Calculations on Y4Ga2SnGe3 (Cm, no. 8) with r2SCAN yield a speed of sound (shear waves, polycrystal) of 2.559 km/s and a Debye temperature from elastic wave velocities of 300.3 K.